According to DFT-r2SCAN, AgGaI4 in I-4 has a density of 4.60 g/cc, an energy relative to the most stable decomposition products of -33 meV/atom and an energy of cohesion of 2.31 eV/atom.

At the DFT-r2SCAN level, Mg4CdPbBi2 in R3m shows a density of 6.24 g/cc, an energy of cohesion of 2.10 eV/atom and an electronic DOS g(EF) of 0.122 per eV per atom.